With BEEF-vdW, we obtain for the Y_La defect in CaLaFe2O6 [Pmn21] (1 in 4) a density of electronic states g(E) within roughly 0.4 eV on either side of the Fermi level of 0.514 states/eV per atom, a spin polarisation in the vicinity of the Fermi level of -56.50 %, a total spin magnetic moment of the cell of 26.88 μ_B and a maximum spin magnetic moment on a single atom of 2.929 μ_B.

With DFT-PBEsol, we obtain for Zr2Nb2BiSb [Cmcm] a longitudinal sound speed in the polycrystalline material of 4.367 km s⁻¹, a v_t (polycrystal) of 1.923 km s⁻¹ and a Debye temperature Θ_D from the average sound velocity of 233.6 K.

Calculations on the O_C defect (next to 3 Hf and 3 W) in Hf2WTiC4 [R3m] (1 in 16) with DFT-r2SCAN yield a lattice parameter a of 3.185 angstrom, a c-axis lattice parameter of 31.01 angstrom, an average nearest-neighbor distance at the 6-coordinate dopant site of 2.370 angstrom and a per-atom volume change ΔV/V_0 of 0.380 %.

Calculations on Ta5WSn2 [P-4m2] with DFT-PBEsol yield an E_form of -0.06 eV atom⁻¹.

Calculations on ZnAlNO [Pca21] with DFT (LDA) yield an atomic volume of 10.7 A^3/atom.

With DFT-PBEsol, we obtain for the (110) surface of TiV2Ru [F-43m] (4.2 Å film) a work function of 4.46 eV.

With DFT-r2SCAN, we obtain for the (11-20) ScInO surface [R-3m] (10.3 Å film) an average nearest-neighbor distance of 2.357 angstrom, a separation of the film's two opposite outermost atomic planes of 8.671 angstrom and a minimum interatomic distance of 1.996 angstrom.

With PET-OMat-S (machine-learned potential), we obtain for La3InC [Pm-3m] an atomic volume of 28.8 A^3/atom.

Calculations on In3Ga3N5As [Cm] with DFT-r2SCAN yield an average distance d_avg from Ga to the 3 nearest atoms of 2.048 angstrom.

With DFT-PBEsol, we obtain for the Ga_In defect in CoCuIn [Cmcm] (1 in 8) a lattice parameter a of 4.040 angstrom, a b lattice parameter of 8.297 angstrom, a c-axis lattice parameter of 4.996 angstrom, an average nearest-neighbor distance at the 15-coordinate dopant site of 2.858 angstrom and a per-atom volume change ΔV/V_0 of -1.854 %.

With mBJ, we obtain for In3AlP2As2 [Cmm2] a hole eff. mass (directional harmonic avg.) of 0.269 m_0.

Calculations on the (001) BaCuGa2 surface [Cmcm] (10.6 Å film) with DFT-r2SCAN yield a density of electronic states g(E) within roughly 0.2 eV on either side of the Fermi level of 0.425 states/eV per atom.

With DFT-r2SCAN, we obtain for the As_O defect in a sheet of OsTlOCl4 (1 in 4) a density of electronic states g(E) within roughly 0.4 eV on either side of the Fermi level of 0.447 states/eV per atom.

With DFT-r2SCAN, we obtain for Ti2TaGe6 [C222] an atomic volume of 15.8 A^3/atom.

With DFT-HSE06, we obtain for the neutral V_N defect (site 1 of 6) in Mg3Y2Si3N8 [Pm] (32-atom cell) a calculated E_LUMO − E_HOMO of 0.838 eV, a total spin magnetic moment of the cell of 1 μ_B and a maximum spin magnetic moment on a single atom of 0.053 μ_B.

With DFT-PBEsol, we obtain for NiPtCu12 [P-1] an E_form of -0.03 eV atom⁻¹.

Calculations on Br substituting for Se (site 3 of 3) in Ti5Se8 [C2/m] (1 in 16) with DFT-HSE06 yield an energy of substitution of 0.51 eV.

With DFT-r2SCAN, we obtain for the Cr_V defect (5-fold site) in Ti2V3C4 [C2/m] (1 in 9) an energy of substitution of 1.38 eV.

Calculations on an atomically thin sheet of UO2F2 [R-3m] (4 layers) with SOGGA (remark: doubtful) yield an electron effective mass m* of 8.20 m_0.

Calculations on the (110) Ta3W2Mo surface [P4/mmm] (9.1 Å film) with DFT-r2SCAN yield a work function of 4.79 eV.

Calculations on the (110) surface of VTaNbC3 [I4mm] (4.4 Å film) with DFT-PBEsol yield a work function of 3.57 eV.

With vdW-DF-cx, we obtain for the (110) NbPt2 surface [I4/mmm] (4.8 Å film) (remark: doubtful: it includes the strain energy of another functional's geometry) a surface formation energy of 2.25 J/m^2.

Calculations on NbMoSi [Pnma] with vdW-DF-cx (remark: doubtful: it includes the strain energy of another functional's geometry) yield an E_form of -0.50 eV atom⁻¹.

With DFT-HSE06, we obtain for the (001) Pt5P2 surface [C2/c] (7.3 Å film) (remark: doubtful: it includes the strain energy of another functional's geometry) a surface formation energy of 1.44 J/m^2.